Simulation summary

- splitting of CH$_{3}$CH* into CH$_{3}$* + CH* on the mixed aluminum/cobalt-terminated CoAl(110) surface: harmonic transition-state theory on r2SCAN+rVV10//rev-vdW-DF2 (remark: the same calculation in rev-vdW-DF2 missed its lab check on barriers; the slab's lower magnetic state isn't used) log10 k$_{fwd}$ (s⁻¹) at 200 °C -1.2, log10 k$_{fwd}$ (s⁻¹) at 300 °C 1.2, log10 k$_{fwd}$ (s⁻¹) at 400 °C 2.9, log10 of the reverse rate coefficient in s⁻¹ per surface site at 300 °C, for unit coverages of the reacting species -1.2
- isolated neutral Ga–Rh diatomic system, most stable electronic state found: scalar-relativistic r2SCAN HOMO level at 1.3 Å separation -3.86 eV, HOMO level at 1.4 Å separation -4.23 eV, HOMO level at 1.5 Å separation -4.36 eV, HOMO level at 1.6 Å separation -4.12 eV, HOMO level at 1.8 Å separation -3.88 eV, HOMO level at 2 Å separation -3.77 eV